{"compound": "a-InGaZnO4 with OH coverage of 6.9 nm⁻²", "system": "surface O atom (bonded to H, and to C of the adsorbate; 1.3 Å above the adsorbate-free surface's top heavy atom) beside reacted CO (turned into CHO2 (with OH from the slab, on In and Zn)), coverage 0.86 per nm²", "method": "r2SCAN+rVV10", "remark": "one small patch, and a learned potential made the glass; the surface is metastable, as it has a lower form; other products may be lower", "bond length O-H [Å]": 0.97, "bond length O-C (to the adsorbate) [Å]": 1.35}
{"compound": "molybdenum", "space_group": "Im-3m", "system": "one chlorine atom captured by a single vacancy, vacancies in equilibrium, under 1 bar each of HCl and H2, if no compound forms", "method": "r²SCAN", "remark": "not checked against measurements", "log10 of the solubility in Cl atoms per host atom (100 °C)": -60.1, "log10 of the solubility in Cl atoms per host atom (400 °C)": -35.1, "log10 of the solubility in Cl atoms per host atom (800 °C)": -23.4}
{"compound": "Si42C10O64 model of amorphous silicon oxycarbide containing 9 at.% carbon and no hydrogen", "system": "reaction Si-C + HF → Si-F + H-C of one molecule with one Si-C bond, at one 1.89 Å bond picked as typical, with the attacked Si bonded to 2 O and 2 C, and the leaving C to 4 Si at angles of 84°, 103° and 112° to the bond", "method": "transition-state theory on r2SCAN+rVV10", "remark": "not checked against measurements; the glass is a bond-switching model; no tunnelling or back reaction", "log10 of the prefactor in s⁻¹ (including the zero-point term, 25 °C)": 14.1, "log10 of the rate constant in s⁻¹ (once the molecule is beside the bond, 400 °C)": -2.2, "log10 of the rate per bond in s⁻¹ (in equilibrium with the gas at 1 bar, 400 °C)": -10.3, "log10 of the prefactor in s⁻¹ (including the zero-point term, 400 °C)": 13.1, "log10 of the rate constant in s⁻¹ (once the molecule is beside the bond, 900 °C)": 4.0, "log10 of the rate per bond in s⁻¹ (in equilibrium with the gas at 1 bar, 900 °C)": -3.6}
{"compound": "pristine Ru(0001)", "system": "reaction Hf(NMe2)4 → C8H23HfN4* + H* (by C-H scission; Hf(NMe2)4 = tetrakis(dimethylamido)hafnium) at a full inhibitor layer of 1,3-dimethylimidazol-2-ylidene (bound by IMe → C5H7N2* + ½ H2; 3.8 per nm²), less one molecule per cell,, 1.57 nm² cell, gas at 10 Pa", "method": "transition-state theory on r2SCAN+rVV10", "remark": "not checked against measurements; assumes that the H is carried off; with estimated vibrations", "log10 of the net rate per site in s⁻¹, ignoring competing reactions (150 °C)": -7.8, "log10 of the net rate per site in s⁻¹, ignoring competing reactions (250 °C)": -7.6, "log10 of the net rate per site in s⁻¹, ignoring competing reactions (350 °C)": -7.4}
{"compound": "diffusion of the interstitial H along the Σ5 (310)[001] symmetric tilt grain boundary in diamond-cubic Si", "system": "charge -1", "method": "r²SCAN", "remark": "not checked against measurements; no finite-size charge correction", "migration barrier (along [001]) [eV]": 0.52, "migration barrier (along [1-30]) [eV]": 0.88, "migration barrier in the easiest direction minus the bulk's [eV]": 0.11}
{"compound": "α-quartz silica", "system": "Si-site As neighboring Si-site Al (As_Si–Al_Si), charge 0, C1 symmetry, local vibrational mode: the only one, mostly of atoms other than the defect's Al, in a phonon gap", "method": "PBEsol at r2SCAN's lattice", "remark": "its lab check passed, but had no case like this", "harmonic wavenumber [cm-1]": 949}
{"compound": "GB diffusion of O in fcc Rh, Σ9 (221)[1-10] symmetric tilt boundary", "method": "RPBE", "remark": "the same calculation in r2SCAN missed its lab check", "energy of the substitutional O above the most stable state of O there [eV]": 0.36, "energy of the interstitial O above the most stable state of O there [eV]": 0.00}
{"compound": "Au", "space_group": "Fm-3m", "system": "interstitial O, under 1 bar of O2, if no compound forms", "method": "r²SCAN", "remark": "this method missed its lab check on heats of solution", "log10 of the solubility in O atoms per host atom (100 °C)": -20.5, "log10 of the solubility in O atoms per host atom (400 °C)": -13.2, "log10 of the solubility in O atoms per host atom (800 °C)": -9.8}
{"compound": "gas-phase dissociative ionization e⁻ + MgCl(SMe) → MgCl + SMe⁺ + 2 e⁻", "method": "r2SCAN-D4//ωB97X-D3(BJ)", "remark": "not checked against measurements", "thermochemical threshold energy at 0 K [eV]": 12.09}
{"compound": "ZrO2 (Pca2₁) doped with Ti at 25% of the cation sublattice", "system": "stress-free, one quasi-random Zr24Ti8O64 cell, uniform polarization reversal with the polar and spacer layers swapping roles", "method": "HSE06 on r2SCAN+rVV10 geometries", "theoretical band gap (at the transition state) [eV]": 4.85}
{"compound": "clean TiN(100) surface", "system": "MoOCl4 adsorbed on a full inhibitor layer of pyridine (bound by pyridine → C5H4N* + ½ H2; 4.5 per nm²), 1.78 nm² cell", "method": "r2SCAN+rVV10", "remark": "not checked against measurements; the adsorbed precursor is ionized, so this holds only at about one per cell", "molecular adsorption energy (negative if bound) [eV]": -2.77}
{"compound": "amorphous MoO3 surface bearing 4.1 OH groups per square nanometer, a model of the native oxide on Mo metal", "system": "reaction O-H* + RuO4 → O* and (RuO4·H)*, 1.46 nm² cell, gas at 10 Pa", "method": "transition-state theory on ωB97M-V//r2SCAN+rVV10", "remark": "r2SCAN+rVV10 missed its lab check on sticking probabilities; a lower path may exist; its electronic state is in doubt; one patch of a glass that a learned potential made; the product can fall back, so it assumes a further step that takes 1 s; with estimated vibrations", "log10 of the net rate per site in s⁻¹, ignoring competing reactions (150 °C)": -19.2, "log10 of the net rate per site in s⁻¹, ignoring competing reactions (250 °C)": -17.7, "log10 of the net rate per site in s⁻¹, ignoring competing reactions (350 °C)": -16.7, "log10 of the net rate per site in s⁻¹, ignoring competing reactions (450 °C)": -16.0}
{"compound": "monoclinic hafnia", "space_group": "P21/c", "system": "H interstitial neighboring Hf-site Si (H_i–Si_Hf), charge -1, atom: Si with 1 H at 1.40 Å and 3 O at 1.63 to 1.66 Å, part of the defect", "method": "PBEsol ΔSCF on r2SCAN geometries", "remark": "such values missed their lab check; the frozen core may make Si's shifts 10 to 20% too large", "core-level Si 2p binding-energy shift (relative to Si on Hf's site at charge 0) [eV]": -1.57}
{"compound": "aqueous oxidation of the Si-As bond of SiH2(OH)-AsH2 (a cluster model of arsenic-doped silicon) by H2O2", "system": "3 further explicit waters, etchant at 1 mol/L, multistep oxidation", "method": "DLPNO-CCSD(T)/CBS//B3LYP-D4 plus ωB97M-V/SMD solvation", "remark": "this method missed its lab check; in ωB97M-V/SMD it lies below a neighboring minimum, so is no barrier from that side", "Gibbs energy of the first transition state relative to the separated reactants (Si-O forms and H transfer, 25 °C) [kJ/mol]": 74.2}
{"compound": "pristine Pt(111)", "system": "one impact of a neutral 14.3 eV Xe atom, incident at 45° from the normal, on a line that passes 1.34 Å from Pt at the top and 1.03 Å from Pt at the top, slab at 0 K", "method": "r2SCAN molecular dynamics", "remark": "not checked against measurements; one trajectory, not a mean", "kinetic energy of the reflected Xe [eV]": 7.08, "share of its energy that the reflected Xe keeps [%]": 49.5, "exit angle of the reflected Xe (from the normal) [degrees]": 46, "scattering angle of the reflected Xe (from its incident direction) [degrees]": 90}
{"compound": "copper", "space_group": "Fm-3m", "system": "self-supporting film (orientation (111), thickness 2.27 nm), 11 atomic layers", "method": "r²SCAN", "remark": "not checked against measurements", "excess energy over the bulk crystal (0 K) [eV/atom]": 0.097, "excess energy per nominal surface area (0 K) [J/m²]": 1.54}
{"compound": "gaseous In(hfac)⁺", "system": "doublet, cation of: (hexafluoroacetylacetonato)indium", "method": "ωB97X-D3(BJ)", "zero-point energy [eV]": 1.772}
{"compound": "clean Ru(0001) versus NH2/NH3-terminated AlN(0001) (3:1 ratio, all topmost Al atoms capped)", "system": "initial uptake of tricarbonyl(trimethylenemethane)ruthenium after the inhibitor butylphosphonic acid (100 Pa; a full layer wherever it stays), precursor at 10 Pa", "method": "transition-state theory on optB88-vdW//r2SCAN+rVV10 (no better than guessing on published processes)", "remark": "r2SCAN+rVV10 missed its lab check on sticking probabilities; first steps on ideal surfaces, not a film's selectivity; this approach missed its lab check on selectivity; uptake on AlN may be too low; uptake on Ru(0001) is rough", "log10 of the uptake rate on Ru(0001) over that on AlN (150 °C)": -47.6, "log10 of the uptake rate on Ru(0001) over that on AlN (250 °C)": -38.8}
{"compound": "c-boron nitride", "system": "N-site P (P_N), neutral, 1e20 defects/cm³", "method": "r2SCAN + T-matrix and Boltzmann transport", "remark": "this method missed its lab check", "lattice thermal conductivity at 200 K [W/(m K)]": 1050, "lattice thermal conductivity at 400 K [W/(m K)]": 389, "lattice thermal conductivity at 600 K [W/(m K)]": 294}
{"compound": "dissociative attachment process e + IrClBr2 → Br + IrClBr⁻ in the gas phase", "method": "PBE0-D3(BJ)//ωB97X-D3(BJ)", "remark": "not checked against measurements", "thermochemical threshold energy at 0 K [eV]": -0.84}
{"compound": "Zn-Hf co-doped wurtzite AlN with 8.33% Zn and 8.33% Hf on the cation sites", "system": "(0001) film at -2% biaxial strain, one quasi-random Al40Zn4Hf4N48 cell", "method": "PBEsol", "remark": "not checked against measurements", "static permittivity perpendicular to c (at fixed strain)": 8.86, "static permittivity along c (at fixed strain)": 11.52}
{"compound": "the aqueous reaction HOCl + SiH(SiH3)3 → HCl + Si(OH)(SiH3)3", "system": "undissociated molecules at 1 mol/L in pure water, no explicit solvent", "method": "ωB97M-V/C-PCM//B3LYP-D4", "remark": "checked against only a few measurements", "Gibbs energy of reaction at 25 °C [kJ/mol]": -307.2}
{"compound": "hydroxylated anatase TiO2(001), with 4.7 terminal OH per nm²", "system": "reaction O-H* + Ti(OiPr)4 → O-Ti(OiPr)3* + iPrOH (first ligand exchange), 1.28 nm² cell", "method": "r2SCAN+rVV10", "remark": "this method missed its lab check on barriers; a barrierless path may exist; a lower path may exist", "activation barrier (from the adsorbed state) [eV]": 0.17, "transition-state energy (relative to the separated reactants) [eV]": -1.41, "reverse barrier (from the adsorbed products) [eV]": 0.07, "overall barrier (largest rise from any state to a later one, desorption included) [eV]": 1.03}
{"compound": "tetragonal P42/nmc Hf0.5Zr0.5O2 with Ce substituting 6.25% of the cations", "system": "clamped to the polar phase's (111) plane at 0% biaxial strain, in its own lowest orientation, one quasi-random Hf15Zr15Ce2O64 cell", "method": "r2SCAN+rVV10", "mean Born effective charge of Ce [e]": 5.38, "mean Born effective charge of Hf [e]": 5.35, "mean Born effective charge of Zr [e]": 5.43, "mean Born effective charge of O [e]": -2.69}
{"compound": "amorphous In-Ga-Zn oxide (In:Ga:Zn = 2:1:1)", "system": "Zn atom (bonded to 3 O and 1 H; to 4 O without the defect; 1.81 Å from the defect) at an O vacancy holding one H (charge +1; as H on metal; the missing O was bonded to 2 In and 2 Zn; nearest metals Zn at 1.8 Å, Zn at 2.0 Å, In at 2.3 Å, In at 2.6 Å and Ga at 3.4 Å)", "method": "r²SCAN", "remark": "not checked against measurements; a learned potential made the glass; without the cell's charged background, about 0.2 eV higher per unit of positive charge; with the core hole its sign may differ", "initial-state Zn 1s binding-energy shift (relative to its element's mean in the defect-free film) [eV]": 0.64, "initial-state Zn 1s binding-energy shift (relative to the same atom without the defect) [eV]": 0.73}
{"compound": "pseudomorphic Rh on bare TiN(100)", "system": "1 monolayer", "method": "r2SCAN+rVV10", "work function [eV]": 4.24, "shortest distance from the first layer to substrate N [Å]": 1.96, "Bader charge per atom of the first layer [e]": -0.25, "magnitude of the top layer's Hirshfeld spin moment per atom [μB]": 0.00, "top layer's d-band centre relative to the Fermi level [eV]": -1.73}
{"compound": "gas-phase reaction ZnCl(OCH2CF3) → ZnCl + OCH2CF3", "method": "PBE0-D3(BJ)", "remark": "not checked against measurements", "bond dissociation enthalpy at 298 K [kJ/mol]": 340.7, "reaction entropy at 298 K and 1 bar [J/(mol K)]": 165}
{"compound": "SiH4/fluorinated α-Al2O3(0001) (15.3 bridging F nm⁻²)", "system": "coverage 0.73 per nm², intact", "method": "r2SCAN+rVV10", "deformation energy of the surface [eV]": 0.00, "deformation energy of the adsorbate [eV]": 0.00, "interaction energy of the deformed adsorbate and surface [eV]": -0.16, "nonlocal dispersion term of the adsorption energy [eV]": -0.12, "zero-point energy change on adsorption [eV]": 0.03, "highest harmonic wavenumber of the adsorbate [cm-1]": 2241}
{"compound": "bare C54-TiSi2(001)", "system": "MoCl5 adsorbed on a full inhibitor layer of butanethiol (bound by BuSH → C4H9S* + H*; 5.1 per nm²), less one molecule per cell,, 1.57 nm² cell", "method": "optB88-vdW//r2SCAN+rVV10", "remark": "not checked against measurements; includes a rearrangement of the surface; the slab has a lower form", "molecular adsorption energy (negative if bound) [eV]": -1.99}
{"compound": "gas-phase dissociative electron attachment e⁻ + Mo(EtCp)(CO)2(NO) → Mo(EtCp)(CO)(NO)⁻ + CO", "method": "B2GP-PLYP-D3(BJ)//ωB97X-D3(BJ)", "remark": "not checked against measurements; spin-contaminated", "thermochemical threshold energy at 0 K [eV]": 1.33}
{"compound": "cobalt disilicide", "system": "type A step (close-packed edge, {100}-type riser) between (111) terraces, fluorite structure, unreconstructed, terrace ending in a whole Si-Co-Si layer, one layer high, from the vicinal (112) surface with terraces 8.7 Å wide, third lowest-energy edge termination in PBEsol at midway chemical potentials, whose least coordinated atom is Co with 4 neighbours, with 1 fewer Si atom per period than the crystal and its terraces would have", "method": "RPBE on rescaled PBEsol geometries", "remark": "such dipoles came out smaller than the few measured ones", "step dipole moment per period (positive if it lowers the work function) [D]": 0.643}
{"compound": "non-crystalline In-Ga oxide of metal composition In:Ga = 1:1", "system": "O atom (bonded to 1 In and 2 Ga at 1.89 to 2.21 Å), defect-free, quenched sample 3", "method": "r2SCAN with semicore states", "remark": "such values missed their lab check; a learned potential made the glass", "quadrupole coupling C_Q of ¹⁷O [MHz]": 2.98}